KCo3CrS5 (R3m, no. 160) by r2SCAN => calculated direct band gap 0.89 eV
ZnSiSb2 (I-42d) by r²SCAN+rVV10 => density ρ 5.16 g/cm3, E_hull (compound itself excluded from the hull) 40 meV/atom, cohesive energy of the solid 3.02 eV per atom
U4Ru7Ge6 (Im-3m, no. 229) by PBE => mean atomic volume 17 Å³ per atom
La4Mo2O9 (I-4, no. 82) by PBE => density ρ 6.09 g/cm3, E_hull (compound itself excluded from the hull) 44 meV/atom, cohesive energy of the solid 6.71 eV per atom
LiSbS2 (C2/c, no. 15) by r²SCAN+rVV10 => mean atomic volume 21 Å³ per atom
La2MgZrO6 (Fm-3m, no. 225) by r2SCAN => ΔHf -3.4 eV per atom
CsK2Cd3As3 (P63/mcm) by r²SCAN+rVV10 => density ρ 4.58 g/cm3, E_hull (compound itself excluded from the hull) 53 meV/atom, cohesive energy of the solid 2.26 eV per atom
Na3LaBi2 (P-3m1, no. 164) by r2SCAN => mean atomic volume 30 Å³ per atom